Formula  System  Method  Remark  Result
gaseous SnHF  name: fluorohydridotin  binary-encounter-Bethe (BEB) theory on G0W0 levels//ωB97X-D3(BJ)  not checked against measurements  electron energy E_max at peak ionization cross section 70 eV
bare bixbyite In2O3(111)  Mo atom (bonded to 6 F, and to O of the surface) of intact adsorbed MoF6, coverage 0.56 per nm²  r²SCAN ΔSCF on r²SCAN+rVV10 geometries  not checked against measurements; partly dissociated, with a bond stretched by over 18%; at best metastable, as a reacted form is lower; a bond of the surface opens; less sure, as electrons probably drifted into a level that the hole pulls down; less sure for a transition metal in a compound  E_B(Mo 3d5/2) − E_B(Mo 3d5/2 of Mo bonded to 6 F in gas-phase MoF6) -4.57 eV; final-state term of ΔBE(Mo 3d5/2) vs. gas-phase MoF6 (reference Mo bonded to 6 F) -2.35 eV
Mg3/Ti(0001)  lowest-lying isomer found, unreacted with the support  PBEsol  the same calculation in r2SCAN+rVV10 missed its lab check; the program warned about an electronic state; the slab's magnetism may be an artefact  average adatom–adatom binding energy per atom of the cluster, isolated-adatom reference (positive = attractive) 0.03 eV; ΔE for detaching one adatom to infinite separation on the surface 0.08 eV; energy per atom relative to the bulk metal -0.46 eV; per-atom atomization energy of the supported cluster, to free atoms and the bare surface 2.17 eV
C in place of Si at the coincidence heterointerface of tetragonal MoSi2(110) and pure Ru(0001)  1 solute per 1.24 nm², 7:19 surface unit cell match, twist angle 4.2°, Ru strain 1.6% and 1.3%  r2SCAN  not checked against measurements; an idealized interface, with no sites tried inside the Ru; the conductor would break within itself first  substitutional-solute segregation energy to the MoSi2 fracture surface from bulk MoSi2 (negative for favorable segregation) -1.58 eV